{"formula": "adsorbate-free Ru (0001) facet", "case": "I atom (bonded to 3 Ru of the surface) of reacted HI (split into I (on Ru) and H (on Ru)), surface coverage 0.99 nm⁻²", "xc": "r2SCAN ΔSCF on r2SCAN+rVV10 geometries", "remark": "its lab check passed, but had no case like this; other products may be lower", "binding energy of the I 3d5/2 photoemission line (zero at the Fermi level, calibrated using one measured line) [eV]": 619.92}
{"formula": "amorphous SiO2 surface with OH at an areal density of 4.1 nm⁻²", "case": "I atom (bonded to Ti; one of 2 alike) of intact adsorbed TiI4, surface coverage 0.69 nm⁻²", "xc": "HSE06 ΔSCF on r2SCAN+rVV10 geometries", "remark": "its lab check passed, but had no case like this; one small patch, and a learned potential made the glass; the surface is metastable, as it has a lower form", "iodine 3d5/2 ionisation energy referred to the adsorbate-free surface's vacuum level after calibration against a single measured line [eV]": 624.18}
{"formula": "amorphous Al2O3 surface with OH at an areal density of 7.2 nm⁻²", "case": "I atom (bonded to Si; accepting an H bond from O) of intact adsorbed SiH2I2, surface coverage 0.90 nm⁻²", "xc": "r2SCAN ΔSCF on r2SCAN+rVV10 geometries", "remark": "its lab check passed, but had no case like this; one small patch, and a learned potential made the glass; the surface is metastable, as it has a lower form; partly dissociated, with a bond stretched by over 18%; a bond of the surface opens", "iodine 3d5/2 ionisation energy referred to the adsorbate-free surface's vacuum level after calibration against a single measured line [eV]": 625.45}
{"formula": "(2×2) phase of fcc-site O on Ir(111) at 1/4 ML coverage", "case": "I atom (in HfI3; bonded to Hf) of reacted HfI4 (split into HfI3 (on Ir and O) and I (on Ir)), surface coverage 0.98 nm⁻²", "xc": "PBEsol ΔSCF on r2SCAN+rVV10 geometries", "remark": "its lab check passed, but had no case like this; other products may be lower; a charge-transfer final state, so the main line may lie higher", "binding energy of the I 3d5/2 photoemission line (zero at the Fermi level, calibrated using one measured line) [eV]": 618.87}